Simulation summary

Calculations on a neutral Bi vacancy in La4YAu2Bi (space group I4/mcm) (Bi-rich) with r2SCAN+rVV10 yield an energy of formation of 3.9 eV.